Computed values

## LaRu2Si2 in I4/mmm
the RPA on formation and cohesion (on PBEsol's orbitals) results
formation energy by the RPA: -0.83 eV per atom

## Y2NiGe2 in C2/m
the RPA on formation and cohesion (on PBEsol's orbitals) results
formation energy by the RPA: -0.90 eV per atom

## LaYGe3 in C2221
the RPA on formation and cohesion (on PBEsol's orbitals) results
formation energy by the RPA: -0.78 eV per atom

## CaCo2Si2 in I4/mmm
the RPA on formation and cohesion (on PBEsol's orbitals) results
remark: from ferromagnetic hcp Co
formation energy by the RPA: -0.52 eV per atom

## LaGaSn in P3m1
the RPA on formation and cohesion (on PBEsol's orbitals) results
remark: from white Sn
formation energy by the RPA: -0.78 eV per atom

## V2P in Pnma
the RPA on formation and cohesion (on PBEsol's orbitals) results
formation energy by the RPA: -0.82 eV per atom
cohesive energy by the RPA: 5.29 eV per atom

## PdTl2 in I4/mcm
the RPA on formation and cohesion (on PBEsol's orbitals) results
formation energy by the RPA: -0.17 eV per atom
cohesive energy by the RPA: 2.78 eV per atom

## CaCuH3 in Pm-3m
the RPA on formation and cohesion (on PBE's orbitals) results
formation energy by the RPA: -0.26 eV per atom
cohesive energy by the RPA: 2.61 eV per atom

## ScHTe in P-6m2
the RPA on formation and cohesion (on PBE's orbitals) results
formation energy by the RPA: -1.03 eV per atom
cohesive energy by the RPA: 3.75 eV per atom

## Pt2SnSi in P21/m
the RPA on formation and cohesion (on PBEsol's orbitals) results
remark: from white Sn
formation energy by the RPA: -0.59 eV per atom

## Li2BeSiO4 (lithium beryllium silicate) in I-4
the RPA on formation and cohesion (on PBEsol's orbitals) results
formation energy by the RPA: -2.83 eV per atom
cohesive energy by the RPA: 5.34 eV per atom

## Ti3NH4 in R-3m
the RPA on formation and cohesion (on PBE's orbitals) results
formation energy by the RPA: -0.80 eV per atom
cohesive energy by the RPA: 4.24 eV per atom

## Li5Sn2 in R-3m
the RPA on formation and cohesion (on PBEsol's orbitals) results
remark: from white Sn
formation energy by the RPA: -0.44 eV per atom
expt.: formation enthalpy -282 kJ/mol (δ)

## La2SbAs in R-3m
the RPA on formation and cohesion (on PBEsol's orbitals) results
formation energy by the RPA: -1.51 eV per atom

## CeNH in R-3m
the RPA on formation and cohesion (on PBE's orbitals) results
formation energy by the RPA: -1.06 eV per atom

## CaBeVN3 in Cc
the RPA on formation and cohesion (on PBEsol's orbitals) results
formation energy by the RPA: -1.02 eV per atom
cohesive energy by the RPA: 5.05 eV per atom

## LaYO3 (lanthanum yttrium oxide) in Cm
the RPA on formation and cohesion (on PBEsol's orbitals) results
formation energy by the RPA: -3.68 eV per atom

## molybdite (molybdenum trioxide)
the RPA on formation and cohesion (on PBEsol's orbitals) results
formation energy by the RPA: -1.85 eV per atom
cohesive energy by the RPA: 5.25 eV per atom
expt.: formation enthalpy -745.17 kJ/mol, or -1.9308 eV/atom (orthorhombic, 298.15 K, combustion calorimetry), cohesive energy 5.5367 eV per atom (rhombic, 0 K)